compound & space group & case & method & remark & result & lab value \\
\hline
Mg$_4$HfTiO$_8$ & P222$_1$, no. 17 & biaxial ε$_∥$ = +0.8%, (001) plane & r2SCAN & - & energy relative to the unstrained structure 0.852 meV per atom; ⟨σ$_∥$⟩ (tension positive) 1.726 GPa & - \\
AgCu$_2$Al & P3m1, no. 156 & - & PW91 & - & mean density of states in a window of roughly ±0.4 eV centred on E$_F$ 0.260 states/eV per atom & - \\
Ru$_4$Pt$_2$NiAl$_7$ & P4mm, no. 99 & - & MACE-MPA-0 (machine-learned potential) & - & formation energy -0.79 eV per atom & - \\
Pb$_2$SnS$_2$Se & Imm2, no. 44 & biaxial ε$_∥$ = -1.5%, (001) plane & LDA & - & volume per atom 24.4 Å3/atom & - \\
BiAlPd₄Y₄ & P4/m, no. 83 & - & MACE-MPA-0 (machine-learned potential) & - & lowest optical-branch frequency at the BZ center (negative for an imaginary mode) 56.00 cm^-1 & - \\
WMoCo$_6$ & P$\bar{6}$m2, no. 187 & uniaxial strain ∥ [11$\bar{2}$0]: +2%, transverse dimensions constant & vdW-DF2 & - & mean density of states in a window of roughly ±0.2 eV centred on E$_F$ 0.710 states/eV per atom; near-E$_F$ spin polarization -17.98 %; largest atomic spin magnetic moment 0.389 μ_B & - \\
SnPtSe$_4$ & - & ultrathin sheet & LDA & - & ionisation energy 5.58 eV & - \\
K$_2$La$_2$Mn$_3$O$_{10}$ & I4/mmm, no. 139 & - & PBE+U & - & largest atomic spin magnetic moment 3.300 μ_B & - \\
HfSnS$_4$ & Cmmm, no. 65 & - & PBEsol & - & computed band-gap energy 0.00 eV & - \\
rocksalt zinc oxide & Fm$\bar{3}$m, no. 225 & - & vdW-DF & - & computed direct band gap 1.969 eV & ZnO (P63mc): band gap 3.3 eV (298 K) \\
BeCd3S3Se & R3m & - & RPBE & - & hole effective mass (harmonic mean over directions) 0.389 m_e & - \\
CoNi$_7$Al$_8$ & Pmmm, no. 47 & biaxial ε$_∥$ = +1%, (001) plane & EAM (force field) & - & volume per atom 11.5 Å3/atom & - \\
Zn$_2$SnGeO$_6$ & R3, no. 146 & - & rigid-ion Morse (force field) & - & K$_0$ 210 GPa & - \\
Ca$_2$BiTaO$_6$ & P4/mmm, no. 123 & - & SevenNet-0 (machine-learned potential) & without LO-TO splitting & highest optical phonon frequency at Γ 768 cm^-1 & - \\
HfZrN$_2$ & P4/mmm, no. 123 & - & LDA & - & mean density of states in a window of roughly ±0.2 eV centred on E$_F$ 0.300 states/eV per atom; Fermi velocity averaged over the Fermi surface 10.49 10⁵ m/s & - \\
Ta$_4$VC$_5$ & C2/m, no. 12 & - & PBEsol & doubtful: it includes the strain energy of another functional's geometry & formation energy -0.61 eV per atom & - \\